Calculated properties

amorphous HfO2 with 6.7 OH/nm², HfCl4 adsorbed on a full inhibitor layer of dichlorodimethylsilane (bound by SiMe2Cl2 + H* → SiC2H6Cl* + HCl; 3.3 per nm²), less one molecule per cell,, 1.19 nm² cell, gas at 10 Pa / transition-state theory on ωB97M-V//r²SCAN+rVV10 (remark: not checked against measurements; one patch of a glass that a learned potential made; with estimated vibrations) / log₁₀ of the equilibrium fractional surface coverage of the undissociated molecule at 250 °C, reactions excluded -0.6